Calculated properties

| compound | space group | case | theory | remark | result |
|---|---|---|---|---|---|
| gas-phase reaction SiI3N(CH3)2 → SiIN(CH3)2 + I2 | - | - | r2SCAN-D4//PBE0-D3(BJ) | the same calculation in ωB97M-V missed its lab check on main-group barriers; the saddle lies below the separated products; the program warned about an electronic state | activation enthalpy of an individual reaction step at 298 K 235.1 kJ mol⁻¹ |
| sinoite (Si₂N₂O) | - | oxygen antisite on the nitrogen site, charge -1, atom: Si with 1 O at 1.65 Å, 2 N at 1.75 to 1.80 Å and 1 Si at 2.49 Å, 1.6 Å from the defect | r2SCAN | the vacancy's electrons may be shared out unevenly | net Bader charge on Si in the ground state 2.02 e; defect-induced change in the Bader charge on silicon -1.11 e |
| nucleophilic cleavage of the Si–O bond of Si(OH)₃–OZr(OH)₃, a molecular model of zirconium silicate, by the F⁻ ion in water | - | with 3 extra explicit water molecules and 1 M etchant, via an associative route other than the lowest route identified | LC-ωPBE-D3(BJ)/SMD//B3LYP-D4 | this method missed its lab check; the metal has fewer neighbors than in many solids, so may react far more easily than its film; the metal may hold too few waters; forms with a further bridge, which can be much lower, were left out | overall free-energy barrier ΔG‡ (25 °C, largest climb from the reactants or any earlier minimum) 67.3 kJ mol⁻¹ |
| wurtzite-type AlN with yttrium substituted on 16.7% of the cation sites | - | stress-free, Al₄₀Y₈N₄₈ SQS supercell, one configuration | PBEsol | the same calculation in r2SCAN+rVV10 missed its lab check | electromechanical coupling factor kt² 11.3 % |
| a-Al₂O₃ (7.2 OH/nm²) | - | surface O atom (bonded to 2 Al; 4.9 Å below the adsorbate-free surface's top heavy atom) beside reacted Hf(NEtMe)4 (turned into C12H33HfN4 (with H from the slab, on O)), coverage = 0.45/nm2 | HSE06 ΔSCF on r2SCAN+rVV10 geometries | its lab check passed, but had no case like this; one small patch, and a learned potential made the glass; the surface is metastable, as it has a lower form; other products may be lower | O 1s XPS peak position on a binding-energy scale zeroed at the adsorbate-free surface's vacuum level and calibrated with one measured line 534.52 eV; O 1s BE shift from the substrate signal -1.47 eV |
| amorphous InGaZnO_x (In/Ga/Zn molar ratio 3/2/1) | - | hydroxyl's O at interstitial H (charge +1) | HSE06 ΔSCF on r2SCAN geometries | a learned potential made the glass; without the cell's charged background, about 0.2 eV higher per unit of positive charge; some sites include a lasting rearrangement of the glass | mean O 1s core-level binding-energy shift over 8 sites (relative to the O mean in the defect-free film) 1.39 eV; Eb(O 1s, lowest of 8 sites) − Eb(O 1s, defect-free film mean) 1.13 eV; O 1s core-level binding energy shift relative to the O average in the defect-free film (maximum over 8 sites) 1.98 eV |
| m-phase Hf₀.₇₅Zr₀.₂₅O₂ with P21/c symmetry | - | stress-free, Hf₂₄Zr₈O₆₄ SQS supercell, one configuration | HSE06 on r2SCAN+rVV10 geometries | - | calculated electronic band gap 5.51 eV |
| the gas-phase ion-pair formation e⁻ + Cl2 → Cl⁺ + Cl⁻ + e⁻ | - | parent molecule: chlorine | B2GP-PLYP-D3(BJ)//ωB97X-D3(BJ) | not checked against measurements | thermochemical threshold at 0 K 11.66 eV |
| anatase TiO2 | I41/amd | Fe on Ti's site, in its lowest form at each charge | HSE06 | the supercell may bias an open shell's anisotropy; not checked against measurements | biaxial strain coefficient of the formation energy ((001) plane, tensile strain positive) in charge state -1, Fermi energy at the valence-band maximum -63 meV/%; first derivative of the defect formation energy with respect to tensile strain, [100] uniaxial stress, q = -1, Fermi level pinned at the top of the valence band -25 meV/% |
| am-InGaZnO₄ | - | O atom (bonded to 2 In and 1 Ga; 3.01 Å from the defect) at an O vacancy holding one H (charge +1; as H on metal; the missing O was bonded to 3 In and 1 Ga; nearest metals In at 2.2 Å, Ga at 2.3 Å, In at 2.3 Å, In at 2.7 Å and Ga at 3.6 Å) | r2SCAN | such values missed their lab check; a learned potential made the glass | ¹⁷O quadrupole coupling C_Q (eQV_zz/h) 3.90 MHz; EFG asymmetry parameter η 0.37 |
| P in place of one N atom 4.3 Å below the TiN(100) surface | - | - | r2SCAN+rVV10 on rescaled rev-vdW-DF2 geometries | the same calculation in rev-vdW-DF2 missed its lab check on pure metals | substitution energy (P taken from gaseous PH3 minus 3/2 H2, N returned to gaseous NH3 minus 3/2 H2) 3.65 eV |
| F on O's site in amorphous In2O3 | - | Fermi level at the conduction band minimum, against ½F2 and ½O2 | HSE06 (relaxed in HSE06) | a learned potential made the glass; not checked against measurements; some sites trap no further electrons | site-to-site standard deviation of the formation energy in charge state +1 0.34 eV |